First-principles data

TlLiBr2Cl2 in P2_1/m, monoclinic, 2/2 superlattice
functional: HSE06+D3(BJ)
formation energy: -1.18 eV per atom

Pt4W in I4/m, tetragonal
functional: r²SCAN-L
density of states within about 0.4 eV of the Fermi level: 0.812 states/eV per atom

NiFeRh2Zr8 in P422, tetragonal, 1/1 superlattice
functional: PET-OMat-S (machine-learned potential)
shear modulus (Hill average): 15.45 GPa
Young's modulus (Hill average): 44.31 GPa
Poisson's ratio (Hill average): 0.434
longitudinal speed of sound in a polycrystal: 4.215 km/s
transverse speed of sound in a polycrystal: 1.434 km/s
elastic Debye temperature: 180.9 K

PbSnIr2 in P-6m2, hexagonal
functional: PET-OMat-S (machine-learned potential)
volume: 20.8 Å³ per atom

NbPt3 in I4/mmm
functional: HSE06
formation energy: -0.81 eV per atom

AlGaSeS in P3m1, trigonal
functional: TPSS
hole mass (harmonic mean over directions): 0.588 m_e

ScInNb2O8 in P21, 2 + 2 superlattice
functional: GGA-PBEsol
volume: 11.8 Å³ per atom

GePbC in I4_1md, tetragonal
functional: HSE06
remark: doubtful: the cell's symmetry or starting geometry may have kept it from a lower structure
volume: 20.4 Å³ per atom